First-principles data

We ran r²SCAN+D3(BJ)-ATM on a two-dimensional structure of hafnium zirconium selenide (HfZr4Se10) (space group C2/m, #12) (number of layers: 1) and found that its cleavage energy E_cl is 0.28 J/m^2.
We ran MACE-MPA-0 (machine-learned potential) on tantalum at the hafnium position in hafnium titanium nitride (HfTi4N5) (space group I4/mmm, #139) (1 out of 5) and found that its ΔE_sub is 1.52 eV.
We ran HSE06 on a (101) slab of Mg-Hf-Ag compound Mg4HfAg5 (space group P4/mmm, #123) (t_film = 6.3 Å) and found that its DOS within ~0.2 eV of E_F is 0.433 states/eV per atom.
When a (001) slab of Sr5Se4Te (space group I4/m, #87) (t_film = 12.6 Å) is calculated with PBEsol, the calculated electronic band gap is 2.01 eV.
When a neutral Y vacancy (site 2 of 3) in Y3Sc2InN6 (space group P4mm) (48-atom cell, from the pure elements) is calculated with PET-OMat-S (machine-learned potential), the energy of formation is 7.98 eV.
We ran HSE06 on La4Fe3CoSn4N4 (space group I-42m, #121) and found that its net magnetization is 0.55 μB per atom.
We ran r²SCAN on In7GaGeP7 (space group P1, #1) (far configuration) and found that its E(pair) − E(isolated defects) is 0.032 eV.
We ran HISS on a (100) slab of CrB-type zirconium monosilicide (t_film = 7.5 Å) and found that its DOS within ~0.2 eV of E_F is 0.520 states/eV per atom.